Simulation summary

Crystal  Symmetry  System  Method  Remark  Result
Pt  Fm-3m  nickel on the platinum sublattice at the γus configuration for (111) slip by 1/6[11-2]  RPBE on r2SCAN geometries  not checked against measurements  segregation energy at the site closest to the fault plane (negative = bound) 0.057 eV; E_seg at the most stable site near the fault, negative for binding -0.019 eV
BAs  F-43m  Sc on B's site at the coherent twin boundary on (111), a rotation twin, charge 0  PBEsol on rescaled r2SCAN geometries (VASP)  not checked against measurements; a lower structure may be missing  segregation energy at the site closest to the fault plane (negative = bound) 0.095 eV; E_seg at the most stable site near the fault, negative for binding -0.075 eV
TaSi2  P6222  Mn on Ta's site at the stacking fault on (0001), with a shift of 1/6[2-1-10]  DFT (r2SCAN)  not checked against measurements  segregation energy at the site closest to the fault plane (negative = bound) 0.353 eV; E_seg at the most stable site near the fault, negative for binding -0.116 eV; change in fault energy per 1% of sites, estimated for a dilute random solid solution -0.1 mJ/m²
GaP  F-43m  B replacing Ga at the coherent twin interface with (111) twin plane, rotational twin, charge state 0  PBEsol on rescaled r2SCAN geometries (VASP)  not checked against measurements  segregation energy at the site closest to the fault plane (negative = bound) 0.050 eV; E_seg at the most stable site near the fault, negative for binding -0.012 eV
InP  F-43m  B replacing In at the coherent twin interface with (111) twin plane, rotational twin, charge state 0  HSE06 on r2SCAN geometries (VASP)  not checked against measurements; a relaxation didn't converge  segregation energy at the site closest to the fault plane (negative = bound) 0.046 eV; E_seg at the most stable site near the fault, negative for binding -0.018 eV
C  Fd-3m  substitutional B on the C site at the (111) intrinsic stacking fault, q = 0, impurity together with the carrier it contributes, as at high dopant concentration  r2SCAN (VASP)  not checked against measurements  segregation energy at the site closest to the fault plane (negative = bound) -0.201 eV
Ir in place of one Si atom 0.6 Å below the Co/Si-terminated CoSi(100) surface  -  -  r2SCAN+rVV10 on rescaled rev-vdW-DF2 geometries  the same calculation in rev-vdW-DF2 missed its lab check on pure metals; the slab may have a lower magnetic state  E_segr from a like site at 4.4 Å depth to this site (negative if exothermic) -0.73 eV
Al-terminated NiAl(100) slab with Mg substituted at one Al site 2.9 Å below the surface  -  -  BEEF-vdW on rescaled rev-vdW-DF2 geometries  the same calculation in rev-vdW-DF2 missed its lab check on pure metals  E_segr from a like site at 5.7 Å depth to this site (negative if exothermic) -0.19 eV